Calculated properties

| Compound | Symmetry | System | Method | Remark | Result |
|---|---|---|---|---|---|
| amorphous Si3N4 with NH2 and NH (rearranged configuration) | - | one impact of a neutral 50 eV Ar atom, incident at 55° from the normal, on a line that passes 1.34 Å from H 2.4 Å below the top and 1.36 Å from N 3.0 Å below the top, slab at 0 K, depths below the host's highest atom, negative above it | r²SCAN molecular dynamics | one trajectory, not a mean; a learned potential made the glass | kinetic energy of the substrate at t = 26.6 fs 3.81 eV; kinetic energy of the substrate at t = 31.4 fs 5.85 eV; kinetic energy of the substrate at t = 43.6 fs 7.46 eV; kinetic energy of the substrate at t = 48.8 fs 14.99 eV; kinetic energy of the substrate at t = 83.6 fs 13.91 eV; kinetic energy of the substrate at t = 117.3 fs 14.50 eV |
| RuO2 (ruthenium oxide) | P42/mnm | cleavage along the (100) plane, rutile-type structure, cut between atomic planes 0.50 Å apart, with O outermost on both sides | r2SCAN | not checked against measurements; alternating moments, which are left out, would lower it | sum of the unrelaxed surface energies of the two cleavage faces (γ_1 + γ_2) 4.37 J/m2; theoretical cohesive strength for rigid-block separation 37.3 GPa; opening displacement at peak traction 0.45 Å; unrelaxed cleavage energy per broken bond 1.90 eV |